r²SCAN gives the scheelite-type ZrGeO4(001) surface (7.9 Å film) a computed electronic band gap of 4.49 eV.

r²SCAN gives F_O in xenotime YPO4 in No. 141 (1 in 24) an a-axis lattice constant of 6.926 angstrom, a lattice parameter c of 6.102 angstrom, a mean separation between the doped site and its nearest neighbour (NN) of 2.125 angstrom and a relative change in volume per atom of 1.863 %.

rev-vdW-DF2 predicts that a sheet of GeSb2SeTe3 in R3m (1 layer) (remark: doubtful) has an ionisation energy of 4.73 eV.

PBEsol gives the HgZnTe2(11-20) surface in No. 160 (4.4 Å film) an ionisation energy of 5.22 eV.

PBE+D3(BJ) gives the SiCO4(110) surface in No. 20 (13.3 Å film) (remark: doubtful: it includes the strain energy of another functional's geometry) a surface energy of 0.45 J m-2.

PET-OMat-S (machine-learned potential) gives Ag2CdHgAs2S6 in No. 1 a speed of sound (shear waves, polycrystal) of 1.609 km/s and an elastic Debye temperature θD of 186.2 K.

PBEsol predicts that the (110) surface of TiRuAgAl in F-43m (6.6 Å film) has a DOS within ~0.2 eV of EF of 0.761 states/eV per atom.

PBEsol predicts that Hf3Zr3C2N4 in Amm2 (remark: doubtful: it includes the strain energy of another functional's geometry) has an enthalpy of formation of -1.65 eV/atom.

PBE gives the GaAl2Sb3(11-20) surface in No. 156 (8.8 Å film) a surface energy of 0.50 J m-2.

PBEsol gives the KLaTi2O6(100) surface in No. 121 (10.9 Å film) an EA of 3.77 eV.

r²SCAN predicts that zinc-blende SiGe in No. 216 has a bulk modulus B0 of 84 GPa.

PBEsol predicts that TaAs2 in No. 12 has a cell volume per atom of 17.7 Å3/atom.

PBE0@PBE gives a two-dimensional (2D) nanosheet of AgNO2 in No. 44 (2 layers) an ionisation energy of 7.87 eV.

HSE06 predicts that a two-dimensional (2D) nanosheet of WSTe in No. 160 (2 layers) (remark: doubtful) has an ionisation energy of 3.46 eV.

PBE gives V_As^0 in cubic BAs in No. 216 (54-atom cell) an average outward relaxation of the first-neighbor shell around the defect of 0.131 angstrom and a maximum change in position of a host atom of 0.131 angstrom.

PBEsol gives Bi_Ge (site 2 of 3) in GeSi3 in No. 146 (1 in 6) an a-axis lattice constant of 6.778 angstrom, a mean dopant-site bond length (CN = 4) of 2.679 angstrom and a relative change in volume per atom of 2.707 %.

HSE06 gives cubic BaZrO3 in No. 221 a computed largest eigenvalue gap in the neighborhood of the Fermi level of 4.484 eV and a computed electronic gap between occupied and empty levels of 4.484 eV. Experimentally, BaZrO3 (Pm-3m) has a band gap of 5.3 eV (cubic perovskite).

PBE gives a two-dimensional (2D) nanosheet of 1T-TiSe2 (1 layer) a DOS within ~0.2 eV of EF of 0.304 states/eV per atom.

MS2 gives ScCu2InO4 in C2/m (remark: doubtful) a directional harmonic mean hole mass ⟨1/mh*⟩⁻¹ of 3.380 mₑ.

PBEsol gives V_N^0 (next to 1 Al and 3 Ga) in GaAlN2 in No. 156 (under +0.5% of biaxial strain in the (0001) plane, 36-atom cell) (remark: doubtful: the moment doesn't fit the electron count, so bands are partly filled on this k-mesh) a total spin moment ms of the cell of 0.554 Bohr magnetons and a largest single-site spin moment (m_max) of 0.059 Bohr magnetons.

PET-OMat-S (machine-learned potential) predicts that Zr3CN in No. 148 has a bulk modulus B0 of 177 GPa.

PBEsol gives the Fe2CoPd(110) surface in No. 123 (3.8 Å film) a workfunction of 4.75 eV.

rev-vdW-DF2 predicts that a neutral Te-on-W antisite (next to 6 Se) in W2Se3Te in P-3m1 (36-atom cell) has an average outward relaxation of the first-neighbor shell around the defect of 0.198 angstrom and a maximum change in position of a host atom of 0.212 angstrom.

PBEsol gives a neutral Ga vacancy (next to 1 As and 3 P) in Ga3P2As in P3m1 (24-atom cell, from the pure elements) (remark: doubtful) a formation energy E_f of 3.71 eV.